Simulation summary

zinc-blende CSi, zirconium on the carbon site, charge state +2, off-site Zr (interstitial–vacancy-like), free-carrier scattering neglected, defect concentration 1×10²⁰ cm⁻³; r2SCAN + T-matrix and Boltzmann transport (remark: this method missed its lab check on dopants that give free carriers; the defect's scattering is probably a little low); mean phonon-defect scattering rate from the force-constant change alone (2 THz) 0.57 ns⁻¹; mean phonon-defect scattering rate from the force-constant change alone (3 THz) 3.5 ns⁻¹; mean phonon-defect scattering rate from the force-constant change alone (4 THz) 16 ns⁻¹; mean phonon-defect scattering rate from the force-constant change alone (6 THz) 290 ns⁻¹; mean phonon-defect scattering rate from the force-constant change alone (8 THz) 220 ns⁻¹; mean phonon-defect scattering rate from the force-constant change alone (12 THz) 200 ns⁻¹